First-principles data

bare monoclinic HfO2(001), Cl atom (bonded to Ta; Cl-Ta 2.31 Å) of intact adsorbed TaCl5, coverage 0.95 per nm²
functional: HSE06 ΔSCF on r²SCAN+rVV10 geometries
remark: not checked against measurements; the surface is metastable, as it has a lower form; at best metastable, as a reacted form is lower
core-level Cl 2p3/2 binding-energy shift (relative to Cl bonded to Ta in gaseous TaCl5, a mean over 5 such atoms): -1.42 eV